Computed values

Formula; Case; Theory; Remark; Base-10 logarithm of the forward reaction rate constant (s⁻¹) from the adsorbed complex at 300 °C
hydroxylated α-cristobalite SiO2(101) (single silanols, 4.9 OH/nm²); "reaction O-SiHMe2* + H2O → O-SiMe2(OH)* + H2 (co-reactant's ligand exchange; following O-H* + SiH2Me2 → O-SiHMe2* + H2; the grafted Si is bonded to one O of the surface), 1.63 nm² supercell"; transition-state theory on RPBE//r2SCAN+rVV10; r2SCAN+rVV10 missed its lab check on barriers; -3.3